{"compound": "RhNiNb₆", "space_group": "Pm-3", "method": "DFT (r2SCAN)", "elongation of the Wulff polyhedron": 1, "equilibrium morphology flatness": 1, "Wulff area fraction of the main facet family [%]": 42.6, "mean surface energy of the equilibrium morphology [J m⁻²]": 2.56, "E_f of a 5 nm nanoparticle [eV/atom]": 0.135, "equilibrium morphology sphericity": 0.98}
{"compound": "Ti₂CS MAX phase(10-10)", "method": "DFT (r2SCAN)", "work function φ [eV]": 3.95}
{"compound": "Mo₂PbTl₂O₈", "space_group": "R-3m", "method": "r2SCAN+rVV10", "mean atomic volume [Å³/atom]": 17.1}
{"compound": "MoZr₁₅O₃₂", "space_group": "P1", "method": "DFT (r2SCAN)", "remark": "the magnetic order is undecided", "magnetic moment [μ_B/atom]": 0.04}
{"compound": "Lu2ReIr3", "space_group": "P63/mmc", "method": "DFT (r2SCAN)", "r2SCAN square-wire resistivity ρ (w = 8 nm, T = 300 K) [μΩ·cm]": 22.8}
{"compound": "BiSc₂Se", "space_group": "R-3m", "method": "r2SCAN+rVV10", "bulk modulus [GPa]": 76}
{"compound": "Sc₂NH", "space_group": "P3m1", "method": "DFT (PBEsol)", "magnetic moment [μ_B/atom]": 0.15}
{"compound": "LiSbO₃(10-14)", "space_group": "R3c", "method": "r2SCAN+rVV10", "remark": "may be polar", "γ_surf [J m⁻²]": 1.99}